Computed values

Q: What does DD-RSH-CAM give for a P vacancy defect (Vac_P) in Sr₂ZnBiP in No. 11 (remark: further charges may be stable)?
A: The (+/0) donor level above the valence band is 0.92 eV and the (+/0) donor level below the conduction band is 0.00 eV.